crystal & symmetry & theory & formation energy from the elements [eV/atom] \\
\hline
K$_{4}$LiCuAsP & #8 & DFT-PBEsol & -0.38 \\
Ca$_{4}$Sn$_{3}$O$_{10}$ & #139 & MACE-MPA-0 (machine-learned potential) & -2.34 \\